Within r2SCAN with HSE06 band edges, the In2AsP(001)–Rh interface (remark: this method failed a lab check: a barrier's change between two contacts on one III–V crystal; this method failed a lab check: a barrier's change between two nitrides or other such compounds on Si or Ge) is found to have an n-SBH of -0.12 eV and a p-SBH of 0.87 eV.